crystal & system & method & remark & quadrupole coupling eQVzz/h of ¹¹B [MHz] & net spin on the atom (in its Voronoi cell) [electrons] \\
\hline
c-BN & O$_\text{N}$-Si$_\text{B}$ associate, charge +1, spin 1/2, about Cs symmetry, nucleus: B with 3 N at 1.51 to 1.56 Å, with the most spin & r2SCAN on HSE06 geometries & this charge is never the stable one & 1.19 & 0.366 \\